DFT results

* O dangling bond on a single Si near the SiO2/Si(001) interface (model 3), 5.3 Å into the amorphous SiO2 from interface 1, total charge 0, reaction: O-H + H′2 → O-H′ + HH′: r2SCAN + transition-state theory with a kT/h prefactor (remark: one path at one site in one model; the products have a lower arrangement; the same calculation in HSE06 missed its lab check) log10(k_reverse [s⁻¹]) at 125 °C, incl. ZPE -22.4, log10(k_reverse [s⁻¹]) at 400 °C, incl. ZPE -7.7